{"compound": "Si(CH3)(OC(CF3)(CHC(CF3)(O))) adsorbate on the (0001) surface of ruthenium", "method": "r2SCAN+rVV10//rev-vdW-DF2", "remark": "the same calculation in rev-vdW-DF2 missed its lab check", "formation energy (against CH4(g), SiH4(g), H2O(g), HF(g) and H2(g)) [eV]": 6.26}